Q: What does optB88-vdW//rev-vdW-DF2 give for the reaction MoCl5* → MoCl4* + Cl* on Mo(110) precovered with 8.0 Cl per nm² (1.12 nm² cell) (remark: this method puts whole depositions too far uphill; the layer rearranges into a higher form than its reference, and a lower one may exist; an adsorbed state may be short-lived)?
A: The reaction energy relative to isolated adsorbed species, without coadsorbate interactions is -0.14 eV.

Task: estimate the r2SCAN+rVV10//rev-vdW-DF2 result for the dissociation of adsorbed CH3C(CH3)OH into adsorbed CH3C(CH2)OH and H on Ru(0001) (remark: not checked against measurements).
Answer: reaction energy relative to isolated adsorbed species, without coadsorbate interactions -0.63 eV

Task: estimate the optB88-vdW//rev-vdW-DF2 result for the dissociation of adsorbed CH3CO into adsorbed CH3C and O on Rh(211) (remark: not checked against measurements).
Answer: reaction energy relative to isolated adsorbed species, without coadsorbate interactions -0.14 eV

Q: What does r2SCAN+rVV10//rev-vdW-DF2 give for the dissociation of adsorbed CHCHCCHO into adsorbed CHCHCCO and H on Ir(111) (remark: not checked against measurements)?
A: The reaction energy relative to isolated adsorbed species, without coadsorbate interactions is -0.01 eV.

Q: What does optB88-vdW//r2SCAN+rVV10 give for the reaction SiMe2Cl2 → SiC2H6* + Cl* + Cl* (in which further bonds part too; SiMe2Cl2 = dichlorodimethylsilane) on W (110), bare (1.13 nm² cell) (remark: not checked against measurements; other bonds change too)?
A: The energy of the adsorbed products relative to the separated reactants, with surface annealing is -2.98 eV.

Task: estimate the rev-vdW-DF2//r2SCAN+rVV10 result for the etch step (*N)3SiF + HF(g) + H2O(g) → (*N)2SiF2 + *NH + H2O(g) (HF breaking the Si-N back bond, with H2O as the proton's relay) on non-crystalline Si3N4 with areal densities of 4.3 fluorine atoms/nm² and 4.3 NH groups/nm² (at the Si that starts bonded to F at 1.58, N at 1.73, N at 1.77 and N at 1.80 Å, whose 1.77 Å bond breaks, 1.16 nm² cell) (remark: not checked against measurements; its edge-sharing tetrahedra may be unusually reactive; one patch of a glass that a learned potential made; one site of one small amorphous model; the surface is metastable, as it has a lower form).
Answer: energy of the separated products relative to the separated reactants -0.67 eV and reaction energy from separated reactants to adsorbed products -1.05 eV

Task: estimate the r2SCAN+rVV10//rev-vdW-DF2 result for scission of SiH3I* into SiH3* and I* on the (011) face of PtSi terminated by Si (axes b < a < c) (remark: not checked against measurements).
Answer: reaction energy relative to isolated adsorbed species, without coadsorbate interactions -1.60 eV

Q: What does r2SCAN+rVV10 give for the reaction O-H* + MoCl5 → O-MoCl4* + HCl at a full inhibitor layer of aniline (bound by aniline + OH* → C6H6N* + H2O; 2.7 per nm²) on native oxide of molybdenum, modeled as amorphous MoO3 with 4.1 OH per nm² (1.46 nm² cell) (remark: not checked against measurements; a structure isn't fully relaxed; one patch of a glass that a learned potential made)?
A: The ΔE_r for forming the adsorbed products from the non-interacting reactants is -1.03 eV.

Task: estimate the ωB97M-V//r2SCAN+rVV10 with a CCSD(T) cluster correction result for the reaction Cl* + H* → HCl(g) (recombinative desorption) at the two atoms of one dimer (Si-Cl and Ge-H) on Si0.75Ge0.25(001)-(2×1) with H background coverage around the reaction site, fully strained to Si (−1.0%) (2.36 nm² cell) (remark: not checked against measurements; one random arrangement of the alloy).
Answer: reaction energy ΔE_r to the isolated products 2.66 eV

Q: What does rev-vdW-DF2 give for the reaction Ti(CH3)Cl2* + AlH3Cl* → TiH(CH3)Cl2* + AlH2Cl* on the Al-terminated Al3Ti(110) surface (remark: this method puts whole depositions too far uphill)?
A: The reaction energy relative to isolated adsorbed species, without coadsorbate interactions is -0.51 eV.

Task: estimate the rev-vdW-DF2//r2SCAN+rVV10 result for the etch step *NbCl4 + *Cl → NbCl5(g) (the Nb is an adatom, and takes Cl from the terrace) on Nb(110) with a terrace Cl coverage of 0.8 nm⁻² (1.23 nm² cell) (remark: not checked against measurements).
Answer: E_rxn to the isolated products 6.70 eV

Task: estimate the RPBE//rev-vdW-DF2 result for *SiH3F → *SiH3 + *F on NbSi2(10-12) (Si-terminated) (remark: not checked against measurements).
Answer: reaction energy relative to isolated adsorbed species, without coadsorbate interactions -0.04 eV

Q: What does HSE06-D3(BJ)//r2SCAN+rVV10 give for the reaction [C4H12NSi]* + Mo(CO)6 → [C4H12NSi]Mo(CO)5* + CO at a full inhibitor layer of bis(dimethylamino)dimethylsilane (bound by SiMe2(NMe2)2 + H* → SiC4H12N* + C2H7N; 2.1 per nm²), less one molecule per cell, on amorphous SiO2 with 4.1 OH per nm² (1.45 nm² cell) (remark: not checked against measurements; one patch of a glass that a learned potential made; the reference layer relaxed to a lower form; the slab has a lower form)?
A: The ΔE_r for forming the adsorbed products from the non-interacting reactants is 0.33 eV and the energy of the separated products relative to the separated reactants is 0.54 eV.

Q: What does RPBE//r2SCAN+rVV10 give for the etch step (*Si)2SiCl2 → the surface without it + SiCl2(g) (SiCl2 leaving; once the site has reacted with 1 HCl) on Si(111) whose top-layer Si atoms each carry one Cl (1.15 nm² cell) (remark: r2SCAN+rVV10 missed its lab check on desorption; includes the strain of a crowded layer)?
A: The E_rxn to the isolated products is 0.20 eV and the desorption energy of the gaseous reaction product is -0.22 eV.

Task: estimate the optB88-vdW//rev-vdW-DF2 result for the reaction NH2* → NH* + H* on Al-terminated θ-CuAl2(001) (remark: not checked against measurements).
Answer: reaction energy relative to isolated adsorbed species, without coadsorbate interactions -0.30 eV

Q: What does RPBE//rev-vdW-DF2 give for cleavage of hydrogen from surface-bound CH3C, with CH2C and H both staying adsorbed, on tetragonal MoSi2(112) terminated by silicon (remark: not checked against measurements; the surface itself rearranges)?
A: The reaction energy relative to isolated adsorbed species, without coadsorbate interactions is 0.24 eV.